Simulation summary

crystal; symmetry; method; result
AgPdLa; P-62m; r²SCAN; "interband contribution to ε_2 at 3 eV 12; interband contribution to ε_2 at 5 eV 7.1"
Rh2AuTe4; C2/m; r²SCAN; "interband contribution to ε_2 at 3 eV 10; interband contribution to ε_2 at 5 eV 7.2"
AgRh2Y2; P4/mbm; r²SCAN; "interband contribution to ε_2 at 0.5 eV 20; interband contribution to ε_2 at 0.75 eV 27; interband contribution to ε_2 at 1 eV 29; interband contribution to ε_2 at 1.25 eV 30; interband contribution to ε_2 at 1.5 eV 29; interband contribution to ε_2 at 2 eV 25"
AlIrCrV; F-43m; r²SCAN; "interband contribution to ε_2 at 3 eV 29; interband contribution to ε_2 at 5 eV 8.6"
Al8Pd3Y3; C2/m; r²SCAN; "interband contribution to ε_2 at 3 eV 14; interband contribution to ε_2 at 5 eV 7.7"
CaRuAl4Si2; P4/mmm; r²SCAN; "interband contribution to ε_2 at 0.5 eV 19; interband contribution to ε_2 at 0.75 eV 25; interband contribution to ε_2 at 1 eV 24; interband contribution to ε_2 at 1.25 eV 27; interband contribution to ε_2 at 1.5 eV 27; interband contribution to ε_2 at 2 eV 19"
Bi2La4PSe; P2/m; r²SCAN+rVV10; "interband contribution to ε_2 at 0.5 eV 1.1; interband contribution to ε_2 at 0.75 eV 0.63; interband contribution to ε_2 at 1 eV 2.0; interband contribution to ε_2 at 1.25 eV 4.9; interband contribution to ε_2 at 1.5 eV 7.5; interband contribution to ε_2 at 2 eV 6.8"
Sn6Ni4Sr; I-42m; r²SCAN; "interband contribution to ε_2 at 3 eV 15; interband contribution to ε_2 at 5 eV 6.9"
Ac2Zn6Si3; P-62m; r²SCAN; "interband contribution to ε_2 at 3 eV 25; interband contribution to ε_2 at 5 eV 7.1"
Cu3Pd2; C2/m; r²SCAN; "interband contribution to ε_2 at 3 eV 11; interband contribution to ε_2 at 5 eV 5.5"
AuSc3Si3; C2/m; r²SCAN; "interband contribution to ε_2 at 0.5 eV 67; interband contribution to ε_2 at 0.75 eV 51; interband contribution to ε_2 at 1 eV 27; interband contribution to ε_2 at 1.25 eV 16; interband contribution to ε_2 at 1.5 eV 15; interband contribution to ε_2 at 2 eV 17"
Al6Ga3Co2Ba; P6/mmm; r²SCAN; "interband contribution to ε_2 at 0.5 eV 7.6; interband contribution to ε_2 at 0.75 eV 9.6; interband contribution to ε_2 at 1 eV 16; interband contribution to ε_2 at 1.25 eV 27; interband contribution to ε_2 at 1.5 eV 35; interband contribution to ε_2 at 2 eV 27"